{"formula": "aqueous conversion of [Ce(C2H3O2)2(H2O)6]²⁺ (bicapped square antiprismatic, singlet, ligand bound by 4 carboxyl O) to [Ce(C2H3O2)2(H2O)5]²⁺ (capped square antiprismatic, singlet, ligand bound by 4 carboxyl O)", "case": "balanced by liquid water; ligand, in any protonation state: acetate", "xc": "LC-ωPBE-D3(BJ)/SMD//B3LYP-D4 with no outer waters", "remark": "not checked against measurements", "ΔG⦵ at 25 °C [kJ/mol]": -13.9}
{"formula": "the reactant complex of the gas-phase protolysis HfF4 + H2O2 → Hf(OOH)F3 + HF", "case": "singlet", "xc": "ωB97M-V//ωB97X-D3(BJ)", "remark": "not checked against measurements", "ΔH(298 K) relative to separated reactants [kJ/mol]": -72.7}
{"formula": "SiO2", "sg": "P42/mnm", "case": "cleavage on the (001) plane, rutile-type structure, cut between atomic planes 1.33 Å apart, with Si and O outermost on both sides", "xc": "r²SCAN", "rigid decohesion energy at an opening of 1.4 Å [J m⁻²]": 7.851, "rigid decohesion energy at an opening of 1.9 Å [J m⁻²]": 8.852, "rigid decohesion energy at an opening of 2.6 Å [J m⁻²]": 9.378, "rigid decohesion energy at an opening of 3.6 Å [J m⁻²]": 9.573, "decohesion energy for complete rigid separation [J m⁻²]": 9.620}
{"formula": "the product complex of the gas-phase silylation InF3 + Si2Cl6 → In(SiCl3)F2 + SiCl3F", "case": "singlet", "xc": "PBE0-D3(BJ)//ωB97X-D3(BJ)", "remark": "not checked against measurements", "ΔH(298 K) relative to separated reactants [kJ/mol]": -169.4}
{"formula": "5-cation-layer free-standing R3 HfO2(111) slab", "case": "indices based on a 5.1 × 5.1 × 5.1 Å cell, 1 HF uptake on each face per 44 Å² cell, faces named relative to the as-cut polar direction", "xc": "PBEsol on r2SCAN+rVV10 geometries", "remark": "not checked against measurements; the film left that phase as it relaxed, and what it became depends on the search; sensitive to the arrangement of H", "vacuum level of the positively polarized surface relative to the negatively polarized surface [eV]": 0.00}
{"formula": "amorphous InGaO_x (In/Ga = 1/2)", "case": "Ga atom (neighbours O at 1.81, 1.95 and 1.96 Å; H at 1.51 Å; nearest metal Ga at 2.79 Å; 1.51 Å from the defect) at an O vacancy with one H 3.4 Å away (charge +1; as H on metal; the missing O was bonded to 1 In and 3 Ga; the metals nearest to the vacant site are Ga at 1.8 Å, Ga at 2.0 Å, Ga at 2.2 Å, In at 2.7 Å and Ga at 3.3 Å)", "xc": "r2SCAN ΔSCF", "remark": "not checked against measurements; a learned potential made the glass; without the cell's charged background, about 0.2 eV higher per unit of positive charge", "Ga 2p core-level shift (CLS) from the mean Ga binding energy in the pristine film [eV]": -0.46}
{"formula": "diffusion of subsurface O toward the Al-terminated NiAl(100) surface", "case": "1.5 O/nm², most stable site at 2.15–4.3 Å depth → most stable site at depth ≤ 2.15 Å", "xc": "RPBE + harmonic transition-state theory on rescaled rev-vdW-DF2 geometries and vibrations", "remark": "not checked against measurements", "log10 k (k in s⁻¹) at 200 °C": 12.2, "log10 k (k in s⁻¹) at 300 °C": 12.4, "log10 k (k in s⁻¹) at 400 °C": 12.5}
{"formula": "hexagonal niobium diboride", "sg": "P6/mmm, #191", "case": "nickel diffusion by exchange with a vacancy, substitutional on the Nb site, paired with V_Nb", "xc": "optB86b-vdW on r2SCAN geometries", "remark": "not checked against measurements", "vacancy–solute binding energy, positive for attraction [eV]": -0.02}
{"formula": "cubic zirconium mononitride", "sg": "Fm-3m, #225", "case": "compressive loading in the [111] direction, uniaxial stress state", "xc": "r²SCAN", "interatomic distance of the most elongated Zr-N neighbor pair at 0% strain in compression [Å]": 2.293, "interatomic distance of the most elongated Zr-N neighbor pair at 0.8% strain in compression [Å]": 2.291, "interatomic distance of the most elongated Zr-N neighbor pair at 2% strain in compression [Å]": 2.287, "interatomic distance of the most elongated Zr-N neighbor pair at 4% strain in compression [Å]": 2.282, "interatomic distance of the most elongated Zr-N neighbor pair at 6% strain in compression [Å]": 2.277, "interatomic distance of the most elongated Zr-N neighbor pair at 8% strain in compression [Å]": 2.272}
{"formula": "free-standing (111)-cut slab of CaF₂-type CeO2 (Fm-3m) containing 6 cation planes", "case": "dopants in the second cation layer: 2 La for Ce and 1 O vacancy in a bare 1×2 cell of 102 Å²", "xc": "LDA on r2SCAN+rVV10 geometries", "remark": "not checked against measurements", "solution energy (taking up hexagonal La2O3 and giving off fluorite CeO2) [eV per La]": 0.017, "doping-induced change in the vacuum level difference (dopant-side surface minus opposite surface) [eV]": -0.38}
{"formula": "a shorted capacitor of wurtzite Al0.67Sc0.33N (0001) between Mo(110) electrodes", "case": "8 cation planes thick, ordered alloy with zigzag chains of the rarer cation, bcc Mo strained to fit the film, abrupt single-domain model, with Al in place of the metal of the electrode's first plane at its top interface, at the top electrode", "xc": "PBEsol on r2SCAN+rVV10 geometries", "remark": "the same calculation in r2SCAN+rVV10 missed its lab check; an electrode reconstructed; includes any change in the interface's bonding", "ΔφBn on switching P from pointing toward the electrode to pointing away from it [eV]": -0.58}
{"formula": "bare Si0.5Ge0.5(100), with buckled dimers (p(2×2))", "case": "one impact of a neutral 50 eV Ar atom, incident along the normal, aimed at a point 0.1 Å from the middle of the widest gap between the top atoms, on a line that passes 0.51 Å from Ge 2.9 Å below the top and 1.52 Å from Ge 4.3 Å below the top, slab at 0 K, depths below the host's highest atom, negative above it", "xc": "r2SCAN molecular dynamics", "remark": "one trajectory, not a mean", "PE gain (t = 0.8 fs) [eV]": -0.03, "PE gain (t = 5 fs) [eV]": 0.02, "PE gain (t = 9.2 fs) [eV]": 0.31, "PE gain (t = 13.4 fs) [eV]": 1.41, "PE gain (t = 17.7 fs) [eV]": 4.62, "PE gain (t = 22.2 fs) [eV]": 11.69}